DFT results

crystal, space group, theory, result
Pt3Al, Fm-3m, GGA-PBEsol, minimum optical phonon frequency ω_min at the Γ point (imaginary modes negative) 73.84 cm-1
ordered AuMg0.5Zn0.5, P4/mmm, GGA-PBEsol, compression modulus 112 GPa
ScRhNiCd, F-43m, HSE, density of states within about 0.2 eV of the Fermi energy 0.484 states/eV per atom; average Fermi velocity 4.003 10⁵ m/s
HfZnNi, I4mm, AM05, average volume per atom 14.7 A^3/atom